Computed values

Calculations on the reaction Si-H* + Sb(NMe2)3 → Si-Sb(NMe2)2* + HNMe2 (ligand exchange on a hydrogen-ended surface) on Si(100)-(2×1), with one H on each dimer atom (1.18 nm² cell) with r2SCAN+rVV10 yield a formed Sb-Si bond length in the final state (FS) of 2.61 Å.